Simulation summary

- a-As3S2: r²SCAN+D3 (remark: a learned potential made the glass) formation energy 0.00230 eV/atom
- a-Te-As-Ge-Se (27 at.% As, 18 at.% Ge and 15.4 at.% Se, balance Te): r²SCAN+D3 (remark: a learned potential made the glass) formation energy 0.0355 eV/atom
- a-GaAs4S5: r²SCAN+D3 (remark: a learned potential made the glass) formation energy -0.189 eV/atom
- amorphous As20Ge19S61: r²SCAN+D3 (remark: a learned potential made the glass) formation energy -0.188 eV/atom
- a-S-As-Ga-Ge (22 at.% As, 15 at.% Ga and 9 at.% Ge, balance S): r²SCAN+D3 (remark: a learned potential made the glass) formation energy -0.320 eV/atom
- amorphous aluminum yttrium silicon titanium oxide (Y/(Al+Y+Si+Ti) = 0.36, Si/(Al+Y+Si+Ti) = 0.185, Ti/(Al+Y+Si+Ti) = 0.05): r²SCAN (remark: a learned potential made the glass) formation energy -3.354 eV/atom
- amorphous aluminum silicon yttrium titanium oxide (Si/(Al+Si+Y+Ti) = 0.275, Y/(Al+Si+Y+Ti) = 0.26, Ti/(Al+Si+Y+Ti) = 0.06): r²SCAN (remark: a learned potential made the glass) formation energy -3.246 eV/atom
- amorphous aluminum magnesium silicon titanium oxide (Mg/(Al+Mg+Si+Ti) = 0.36, Si/(Al+Mg+Si+Ti) = 0.135, Ti/(Al+Mg+Si+Ti) = 0.1): r²SCAN (remark: a learned potential made the glass) formation energy -3.032 eV/atom
- amorphous Si19Sb8Se64.2Te8.8: r²SCAN+D3 (remark: a learned potential made the glass) formation energy -0.244 eV/atom
- amorphous aluminum strontium silicon oxide (Sr/(Al+Sr+Si) = 0.3, Si/(Al+Sr+Si) = 0.295): r²SCAN (remark: a learned potential made the glass) formation energy -3.155 eV/atom
- a-S-Si-Ge (20 at.% Si and 13 at.% Ge, balance S): r²SCAN+D3 (remark: a learned potential made the glass) formation energy -0.491 eV/atom
- a-YSiAlON (14.5 at.% Y, 14.1 at.% Si, 11.7 at.% Al, 44.9 at.% O and 15 at.% N): r²SCAN (remark: a learned potential made the glass) formation energy -2.789 eV/atom